{"compound": "an In dangling bond (backed by two P and one O) near the interface of Al2O3 on In-terminated InP(001)", "system": "0.4 Å into the InP from interface 2, the lower cation-terminated (001) face of InP against Al2O3, total charge +1, reaction: In-H + H in a bond of the channel → bare In + H2", "method": "HSE06 + transition-state theory with a kT/h prefactor", "remark": "one path at one site in one model; the atom ends bonded to another, not bare; the bonds that change differ from those named; not checked against measurements", "log10 of the backward rate constant in s⁻¹, including ZPE correction, at 125 °C": -4.5, "log10 of the backward rate constant in s⁻¹, including ZPE correction, at 400 °C": 2.9}
{"compound": "SiO2 on Si(001) (model 2)", "system": "Si dangling bond (backed by three Si, a model of the Pb1 centre) near the interface, 1.1 Å into the Si from interface 2, total charge 0, reaction: Si• + HF → Si-F + H", "method": "HISS + transition-state theory with a kT/h prefactor", "remark": "one path at one site in one model; the released atom ends up bonded, not free; an end point may not be fully relaxed; the products have a lower arrangement; not checked against measurements", "log10 of the backward rate constant in s⁻¹, including ZPE correction, at 125 °C": -6.2, "log10 of the backward rate constant in s⁻¹, including ZPE correction, at 400 °C": 1.8}
{"compound": "Ge3≡Ge• dangling bond near the SiO2/Ge(001) interface", "system": "1.1 Å into the Ge from interface 2, total charge +1, reaction: Ge-H → bare Ge + H in a nearby bond", "method": "r²SCAN + transition-state theory with a kT/h prefactor", "remark": "one path at one site in one model; the products have a lower arrangement; a carrier stays in the bands, so the reacting atoms have another charge; not checked against measurements", "log10 of the backward rate constant in s⁻¹, including ZPE correction, at 125 °C": 6.5, "log10 of the backward rate constant in s⁻¹, including ZPE correction, at 400 °C": 9.4}
{"compound": "a Ge dangling bond (backed by two Si and one Ge) near the interface of SiO2 on relaxed Si0.75Ge0.25(001)", "system": "0.9 Å into the Si0.75Ge0.25 from interface 1, total charge 0, reaction: Ge• + HF → Ge-F + H", "method": "HISS + transition-state theory with a kT/h prefactor", "remark": "one path at one site in one model; the released atom ends up bonded, not free; the products have a lower arrangement; not checked against measurements", "log10 of the backward rate constant in s⁻¹, including ZPE correction, at 125 °C": 1.7, "log10 of the backward rate constant in s⁻¹, including ZPE correction, at 400 °C": 6.5}
{"compound": "unsaturated bond on a Si atom bonded to three O atoms, close to the interface of SiO2 on Si0.5Ge0.5(001) strained to match Si", "system": "3.6 Å into the amorphous SiO2 from interface 2, total charge 0, reaction: Si-H + NH3 → Si-NH2 + H2", "method": "HSE06 + transition-state theory with a kT/h prefactor", "remark": "one path at one site in one model; an end point may not be fully relaxed; the products have a lower arrangement; not checked against measurements", "log10 of the backward rate constant in s⁻¹, including ZPE correction, at 125 °C": -7.8, "log10 of the backward rate constant in s⁻¹, including ZPE correction, at 400 °C": 0.9}